Calculated properties

ScSb₂Se₂S₂Br in C2/m, monoclinic by SevenNet-l3i5 (machine-learned potential) → mean atomic volume 26.6 Å³/atom
Ag₅Sn in C2, monoclinic by MACE-MPA-0 (machine-learned potential) → stiffness matrix element C44 18.45 GPa, Poisson's ratio (Voigt–Reuss–Hill average) 0.366, polycrystalline longitudinal sound velocity 3.056 km/s, vt (polycrystal) 1.407 km/s, θD^el 177.0 K
Sc₂SSeTe in P2₁/m, monoclinic by r2SCAN+D3(BJ) → D_calc 4.291 g/cm^3, average nearest-neighbor distance 2.611 Å, lattice constant a 6.704 Å, unit-cell edge length b 3.883 Å, lattice parameter c 10.16 Å, interaxial angle β in the conventional cell 105.9 °
Ta₂IrPtCu₂Al₂ in P-4m2, tetragonal by r2SCAN meta-GGA → mean atomic volume 14.8 Å³/atom
BaAgAu₂Ga in I-4m2, tetragonal by HSE12 → mean atomic volume 24.3 Å³/atom
ZnTlAsSe in R3m, rhombohedral by optB88-vdW (remark: without LO-TO splitting) → highest phonon wavenumber at q = 0 (without LO–TO splitting) 210 cm-1
Y2PtAu in Fm-3m by GGA-PBEsol → stiffness matrix element C44 37.31 GPa, Poisson's ratio (Voigt–Reuss–Hill average) 0.355, polycrystalline longitudinal sound velocity 3.756 km/s, vt (polycrystal) 1.779 km/s, θD^el 214.7 K
LN-type ZnSnO₃, [1-100] axis strained by +4.5%, remaining dimensions unchanged by r2SCAN meta-GGA → lowest optical phonon frequency at Γ (imaginary shown as negative) 93.97 cm-1, ⟨ε∞⟩ 4.539, polarization-averaged long-wavelength refractive index 2.131
K₂SnCl₂I₄ in C2/m, monoclinic by r2SCAN+D3(BJ)-ATM → calculated band gap 0.96 eV
NaSrSeCl in R3m, rhombohedral by PET-OMat-S (machine-learned potential) (remark: without LO-TO splitting) → highest phonon wavenumber at q = 0 (without LO–TO splitting) 174 cm-1
CoRh2In in Fm-3m by r2SCAN meta-GGA → formation enthalpy -0.17 eV per atom
HfV₂N in P4/nmm, tetragonal by r2SCAN+SOC → near-Fermi-level density of states (DOS, window half-width ≈ 0.2 eV) 0.825 states/eV per atom
ZrVW₂ in P4/mmm, tetragonal, in the unit cell of NbVW₂ by r2SCAN meta-GGA (remark: without LO-TO splitting) → highest phonon wavenumber at q = 0 (without LO–TO splitting) 324 cm-1
TiSiC₂ in P3m1, trigonal, uniaxially strained by -2% along [0001] by HSE06 hybrid DFT → strain averaged over the two transverse directions 0.484 %
RbAg₅ in P6/mmm, hexagonal by DFT-LDA → calculated band gap 0.00 eV
NbPd₂ in Immm, orthorhombic by GGA-PBEsol → near-Fermi-level density of states (DOS, window half-width ≈ 0.2 eV) 0.609 states/eV per atom, ⟨vF⟩ 5.576 10⁵ m/s
CoGa₂ in P4/mmm, tetragonal by GGA-PBEsol → bulk modulus 135 GPa
Ba₂NiPdO₆ in P-3m1, trigonal by PBEsol+U → ⟨ε∞⟩ 5.995, polarization-averaged long-wavelength refractive index 2.449
Zr₃RuAl₃Sn₂ in P-62m, hexagonal by GGA-PBEsol → formation enthalpy -0.54 eV per atom
Mn₂IrSn in F-43m, cubic by PET-OMat-S (machine-learned potential) (remark: not the ground state) → lowest optical phonon frequency at Γ (imaginary shown as negative) 109.4 cm-1
CaPbC₄N₄S₄ in C2, monoclinic by HSE06 hybrid DFT → calculated Eg^dir 3.916 eV
LaAg₂Al₂ in I4/mmm, tetragonal, pressure: 3 GPa by GGA-PBEsol → near-Fermi-level density of states (DOS, window half-width ≈ 0.2 eV) 0.632 states/eV per atom
NbF2Cl2 in P2/c, at 4.5 GPa by GGA-PBEsol → near-Fermi-level density of states (DOS, window half-width ≈ 0.2 eV) 0.948 states/eV per atom
CsAlSi in P6₃/mmc, hexagonal by r2SCAN meta-GGA → formation enthalpy -0.07 eV per atom